Task: estimate the SevenNet-l3i5 (machine-learned potential) result for the Al5P2As2Sb(11-20) surface (space group #160) (8.0 Å slab).
Answer: E_surf 0.6 J m⁻²